Computed values

Ga₃AlN₂As₂ (Cm, #8), (0 1 0)-oriented surface, 7.1 Å film
functional: PBEsol
ionisation energy: 5.0 eV

MgCd₄S₃TeSe (Pm, #6)
functional: HSE06
D_calc: 4.679 g/cm3
mean nearest-neighbor separation: 2.576 angstrom
unit cell dimension a: 7.390 angstrom
lattice parameter b: 4.272 angstrom
c lattice constant: 17.63 angstrom
conventional-cell β: 97.95 °

GaAl₃AsP₂Bi (Cm, #8)
functional: PBEsol
bulk modulus B0: 68 GPa

iron disilicide (P4/mmm, #123)
functional: PBEsol
unit cell dimension a: 2.677 angstrom
c lattice constant: 5.106 angstrom
experiment: a = 2.69, c = 5.134 Å (tetragonal)

ZrTi₃C₂S₂ (P3m1, #156), neutral Ti vacancy defect (site 3 of 3), 32-atom cell
functional: HSE06
DOS near EF (about ±0.4 eV): 0.245 states/eV per atom

tungsten iron phosphide (W₂Fe₃P) (P6₃/mmc, #194), (101̄0)-oriented surface, 4.1 Å film
functional: HSE06
calculated bandgap energy: 0.0 eV

scandium indium sulfide (Sc₂In₂S) (R3̄m, #166)
functional: LDA
remark: doubtful: it includes the strain energy of another functional's geometry
formation enthalpy: -1.1 eV atom⁻¹

Ba2Au6ZnGa (R-3m), (11-20) surface, 10.3 Å film
functional: N12
remark: doubtful: it includes the strain energy of another functional's geometry
surface energy σ: 0.5 J/m²

VAu₃ intermetallic (P4/nmm, #129), (1 1 0)-oriented surface, 11.0 Å film
functional: r2SCAN
DOS near EF (about ±0.2 eV): 0.603 states/eV per atom

MnCo4In3 (C2/m)
functional: SevenNet-0 (machine-learned potential)
V/N: 14 Å^3/atom

niobium platinum boride (NbPtB) (Cmcm, #63), C-for-B substitution, 1 in 10
functional: r2SCAN+D3(BJ)
DOS near EF (about ±0.4 eV): 0.374 states/eV per atom

Ru₂Co₃ intermetallic, film, in (001) orientation,, about 13 Å thick ({110} on the underlying cubic axes), with Cu for the outermost Ru
functional: HSE06
net magnetization: 1.3 Bohr magnetons per atom

Ti2Se3 (P21/m), neutral Ti interstitial, 30-atom cell
functional: r2SCAN
largest displacement of a host atom: 0.195 angstrom

MgPd₄Zn₂Ga intermetallic (P4/mmm, #123), neutral Zn vacancy defect (next to 4 Ga and 8 Pd), 32-atom cell, from the pure elements
functional: vdW-DF-cx
remark: doubtful: it includes the strain energy of another functional's geometry
formation energy: 1.5 eV

BaMnCO3F2 (P63/m)
functional: r2SCAN
largest single-site spin moment (m_max): 4.310 μ_B

Sn₂Ge₄Te₇ (R3̄m, #166)
functional: r2SCAN
DOS near EF (about ±0.4 eV): 0.403 states/eV per atom

NaLi4NBr2 (R-3m)
functional: PBEsol
electron band mass: 0.31 mₑ

Au3Cu (Pm-3m), (311) surface, 6.0 Å film
functional: PBEsol
mean nearest-neighbor separation: 2.644 angstrom
film thickness t from the outermost nuclear positions: 4.673 angstrom
minimum distance between any two atoms: 2.558 angstrom

CsZnInP2 (C2/m)
functional: PET-OMat-S (machine-learned potential)
min. optical phonon freq. at Γ (imag. as negative): 38.00 1/cm

AuCoO2 (P63/mmc), Mn substituting for Co, 1 in 8
functional: RS-DDH
calculated widest DOS gap near the Fermi level EF: 0.334 eV
calculated HOMO-LUMO gap: 0.000 eV
total magnetic moment per cell: 4 μ_B
largest single-site spin moment (m_max): 3.741 μ_B

Ni₅CuAl₄ intermetallic (P4/mmm, #123), (1 1 0)-oriented surface, 8.1 Å film
functional: MACE-MPA-0 (machine-learned potential)
surface energy σ: 1.6 J/m²

Ni₄Al intermetallic (Imma, #74), (0 0 1)-oriented surface, 11.9 Å film
functional: PBEsol+DMFT
largest persistent d-electron local moment in the paramagnet: 0.369 μ_B
instantaneous d-shell moment (maximum over sites): 1.013 μ_B
quasiparticle mass enhancement: 1.978

N2S3Cl2 (P21)
functional: r2SCAN+D3(BJ)
V/N: 21 Å^3/atom

Ta5Mo (P-3m1), (10-10) surface, 8.0 Å film
functional: r2SCAN
mean nearest-neighbor separation: 2.710 angstrom
film thickness t from the outermost nuclear positions: 6.489 angstrom
minimum distance between any two atoms: 2.624 angstrom

LiNbO3-type ZnSnO3 (R3c), Re substituting for Zn, 1 in 8
functional: r2SCAN-L
remark: doubtful: differences from other cells or methods may come from unequal k-meshes, smearings or other settings
largest single-site spin moment (m_max): 2.262 μ_B

hexagonal InGaO3 (P63/mmc)
functional: revM06
calculated widest DOS gap near the Fermi level EF: 5.282 eV
calculated HOMO-LUMO gap: 5.282 eV
experiment: InGaO3 (β-Ga2O3 type, C2/m): band gap 3.3 eV (approximate)

ordered GaAs₀.₂₅Sb₀.₇₅ (P4̄m2, #115), neutral Sb on the As site, 32-atom cell, from the pure elements
functional: N12
remark: doubtful: it includes the strain energy of another functional's geometry
formation energy: 0.2 eV

hafnium molybdenum oxide (HfMoO₄) (I4₁/amd, #141)
functional: SOGGA
largest single-site spin moment (m_max): 1.737 μ_B

Y2H2ClI3 (P3m1), neutral H vacancy (site 1 of 2), 32-atom cell
functional: HSE06+D3
calculated widest DOS gap near the Fermi level EF: 1.959 eV
calculated HOMO-LUMO gap: 1.183 eV
total magnetic moment per cell: 1 μ_B
largest single-site spin moment (m_max): 0.169 μ_B

hafnium aluminum carbide (HfAlC₂) (P4/mmm, #123)
functional: PBEsol
θD from elastic constants: 540.2 K

MgPd2Cu (Fm-3m), (110) surface, 6.4 Å film
functional: PBEsol
DOS near EF (about ±0.2 eV): 0.333 states/eV per atom

strontium silver arsenide (SrAg₆As₂) (P4/mmm, #123), neutral As vacancy defect, 36-atom cell, from the pure elements
functional: PBEsol
formation energy: 0.8 eV